Calculations on CsNa₂SbSe₄ [#121] with DFT-PBEsol yield a directional harmonic mean hole mass ⟨1/mh*⟩⁻¹ of 1.834 mₑ, a polycrystalline shear modulus in the Voigt-Reuss-Hill approximation of 7.37 GPa, a Hill-averaged Young's modulus of 19.50 GPa, an elastic stiffness c11 of 37.97 GPa and an elastic stiffness c12 of 18.48 GPa.

Calculations on MgCd₂Hg₂Te₅ [#119] (uniaxial strain ∥ [001]: +2%, transverse dimensions constant) with DFT-PBEsol yield an energy relative to the unstrained structure of 2.047 meV/atom and an applied uniaxial stress (σ > 0 for tension) of 0.973 GPa.

With r2SCAN+rVV10, we obtain for BaSrScRuO₆ [#216] (remark: not the ground state) a formation energy from the elements of -2.8 eV/atom.

Calculations on CdMg₂ZnS₄ [#156] with HSE03 yield a cell volume per atom of 23 Å^3/atom.